AlW4 (space group No. 87) | HISS | theoretical energy gap: 0.00 eV
BaYPt2P2 (space group P-3m1), (11-20) surface, 8.2 Å film | r²SCAN | theoretical energy gap: 0.00 eV
Sc4Ru3Co (space group No. 69) | PBEsol+DMFT | theoretical energy gap: 0.00 eV
CoPt2Ni, thin film exposing the (100) face, ~9 Å thick ({110} of the parent tetragonal lattice), outermost Pt replaced by Pd | r²SCAN | theoretical energy gap: 0.00 eV
TiCo2NiSi2 (space group P21/m), (010) surface, 5.4 Å film | HSE | theoretical energy gap: 0.00 eV
V4Rh(001) surface (space group No. 12), thickness t = 15.7 Å | HSE | theoretical energy gap: 0.00 eV
Sc2BiSe(10-10) surface (space group No. 166), thickness t = 3.4 Å | HSE | theoretical energy gap: 0.00 eV
LaAgCuGe2(100) surface (space group No. 119), thickness t = 6.4 Å | r²SCAN | theoretical energy gap: 0.00 eV
PdAuSb2, thin film exposing the (10-10) face, approximately 15 Å thick | HSE | theoretical energy gap: 0.00 eV
Sc2TiAs3(110) surface (space group No. 139), thickness t = 5.3 Å | r²SCAN | theoretical energy gap: 0.00 eV
MnFe2PdNi2, thin film exposing the (110) face, approximately 7 Å thick, indexed in the ordered unit cell, with Pt on the outermost Mn sites | HSE | theoretical energy gap: 0.00 eV
Ag2CuAl4(010) surface (space group No. 44), thickness t = 7.7 Å | r²SCAN | theoretical energy gap: 0.00 eV